Simulation summary

r2SCAN predicts that TiAuGeSi (P4/nmm, No. 129) (remark: doubtful: two programs disagree under PBEsol) has a k at 589 nm of 3.942.
PBEsol predicts that Hf₂Sn (I4/mcm, No. 140) (remark: doubtful: two programs disagree under PBEsol) has a k at 589 nm of 2.369.
rev-vdW-DF2 gives BaSrCd₂Bi₂H₂ (P4mm, No. 99) (1/1 superlattice) (remark: doubtful) a k at 589 nm of 2.197.
r2SCAN predicts that Ta₂Pd (I4/mcm, No. 140) (remark: doubtful: two programs disagree under PBEsol) has a k at 589 nm of 3.877.
PBEsol predicts that Ag₅Sn (Cmmm, No. 65) (remark: doubtful: two programs disagree under PBEsol) has a k at 589 nm of 3.816 and a refractive index at a wavelength of 193 nm of 1.105.
r2SCAN predicts that Ta₃Ga (Cmcm, No. 63) (remark: doubtful: two programs disagree under PBEsol) has a k at 589 nm of 3.442 and a k at 193 nm of 2.549.